Calculated properties

| Formula | Case | Functional | Remark | Result |
|---|---|---|---|---|
| single gas-phase pair of neutral Co and Cs atoms | lowest-lying state found, classical elastic scattering, repulsive part of the interaction, vs. relative kinetic energy | scalar-relativistic LDA | not checked against measurements | σm at 100 eV 4.17 Å²; σm at 300 eV 2.72 Å²; σm at 1000 eV 1.53 Å²; σm at 3000 eV 0.812 Å² |
| single gas-phase pair of neutral F and La atoms | lowest-lying state found, classical elastic scattering, repulsive part of the interaction, vs. relative kinetic energy | scalar-relativistic CCSD(T) | not checked against measurements; the basis may hold a barely bound electron too tightly | σm at 3000 eV 0.466 Å² |
| single gas-phase pair of neutral Cl and Ge atoms | lowest-lying state found, classical elastic scattering, repulsive part of the interaction, vs. relative kinetic energy | scalar-relativistic LDA | not checked against measurements | σm at 100 eV 3.48 Å²; σm at 300 eV 2.01 Å²; σm at 1000 eV 1.03 Å²; σm at 3000 eV 0.493 Å² |
| single gas-phase pair of neutral Be and Tl atoms | lowest-lying state found, classical elastic scattering, repulsive part of the interaction, vs. relative kinetic energy | scalar-relativistic MP2 | not checked against measurements | σm at 100 eV 2.69 Å²; σm at 300 eV 1.51 Å²; σm at 1000 eV 0.687 Å² |
| single gas-phase pair of neutral O and Cd atoms | lowest-lying state found, classical elastic scattering, repulsive part of the interaction, vs. relative kinetic energy | scalar-relativistic Hartree-Fock | not checked against measurements | σm at 100 eV 2.91 Å²; σm at 300 eV 1.70 Å²; σm at 1000 eV 0.857 Å²; σm at 3000 eV 0.392 Å² |
| single gas-phase pair of neutral F and Cu atoms | lowest-lying state found, classical elastic scattering, repulsive part of the interaction, vs. relative kinetic energy | scalar-relativistic r²SCAN | not checked against measurements | σm at 100 eV 2.29 Å²; σm at 300 eV 1.32 Å²; σm at 1000 eV 0.645 Å²; σm at 3000 eV 0.298 Å² |
| single gas-phase pair of neutral Br and Kr atoms | lowest-lying state found, classical elastic scattering, repulsive part of the interaction, vs. relative kinetic energy | scalar-relativistic LDA | not checked against measurements | σm at 100 eV 4.68 Å²; σm at 300 eV 2.81 Å²; σm at 1000 eV 1.47 Å²; σm at 3000 eV 0.773 Å² |
| single gas-phase pair of neutral Mg and Pb atoms | lowest-lying state found, classical elastic scattering, repulsive part of the interaction, vs. relative kinetic energy | scalar-relativistic CCSD(T) | not checked against measurements | σm at 100 eV 4.13 Å² |
| single gas-phase pair of neutral Mo and Ag atoms | lowest-lying state found, classical elastic scattering, repulsive part of the interaction, vs. relative kinetic energy | scalar-relativistic LDA | not checked against measurements | σm at 100 eV 4.79 Å²; σm at 300 eV 3.10 Å²; σm at 1000 eV 1.80 Å²; σm at 3000 eV 0.979 Å² |